Simulation summary

When a (001) slab of orthorhombic TiWSi (Pnma) (8.0 Å thick) is calculated with LDA (remark: doubtful: it includes the strain energy of another functional's geometry), the surface energy is 2.91 J/m².

We ran r²SCAN+D3(BJ) on a Cd substitutional on Bi in tetragonal Ca4Bi2Sb (I-42d) (1 out of 8) and found that its density of states within about 0.4 eV of the Fermi level is 0.382 states/eV per atom.

We ran PET-OMAD-S (machine-learned potential) on SrSiVBiO8 (P3) and found that its highest zone-centre vibration of the computed cell is 948.5 cm⁻¹.

When a (11-20) slab of trigonal MgCdZnSe3 (P3m1) (6.2 Å thick) is calculated with HISS, the calculated smallest direct gap is 3.260 eV.

When a Zn substitutional on Cu in monoclinic RbK3Cu2As2 (Pm) (1 out of 8) is calculated with r²SCAN+D3(BJ), the calculated widest gap near the Fermi level is 0.960 eV and the calculated gap between filled and empty levels is 0.000 eV.

We ran HSE06 on a (100) slab of monoclinic TiRuO3 (P21/m) (10.4 Å thick) and found that its mean distance to the nearest neighbour is 1.963 Å, its distance between the film's outermost nuclei is 10.20 Å and its shortest distance between two atoms is 1.855 Å.

We ran mBEEF on rhombohedral YHfP2 (R-3m) (remark: doubtful: it includes the strain energy of another functional's geometry) and found that its energy of formation is -1.55 eV per atom.

When Na2MoF6 (P-31m) is calculated with r2SCAN, the net moment is 0.22 μB per atom.

When a neutral missing Sc atom (site 3 of 5) in monoclinic YSc5AlN7 (Cm) (42-atom supercell, referenced to the pure elements) is calculated with r2SCAN, the defect formation energy is 9.95 eV.

When the neutral Ar interstitial in tetragonal Ba4ZnAl (P4/mmm) (24-atom supercell, referenced to the pure elements) is calculated with SCAN+rVV10 (remark: doubtful: it includes the strain energy of another functional's geometry), the defect formation energy is 1.31 eV.

When a (101) slab of tetragonal HfTa4Si3 (I4/mcm) (6.8 Å thick) is calculated with PBEsol, the surface energy is 2.25 J/m².

When a neutral Ag-on-Al antisite defect in tetragonal Zr2AgAl2 (P4/mbm) (40-atom supercell) is calculated with r2SCAN, the mean outward shift of the defect site's first shell of neighbours is 0.037 Å and the largest shift of a host atom is 0.093 Å.

We ran optPBE-vdW on a (100) slab of tetragonal SrMn2C2 (I4/mmm) (7.1 Å thick) (remark: doubtful: it includes the strain energy of another functional's geometry) and found that its surface energy is 1.80 J/m².

When the (11-20) surface of ZrV3C4 (R-3m) (7.5 Å film) is calculated with PET-MAD-S 1.6 (machine-learned potential), the surface energy is 3.20 J/m².

When monoclinic SrAgSbSe3 (P21/m) is calculated with PBEsol, the elastic Debye temperature is 212.8 K.

When a neutral Ni-on-In antisite defect in tetragonal Ti2Pd2Ni2InAl (P-4m2) (32-atom supercell) is calculated with HISS (remark: doubtful: the average over energy may be far from the value at the Fermi level itself, and can even change the other way), the density of states within about 0.4 eV of the Fermi level is 0.454 states/eV per atom.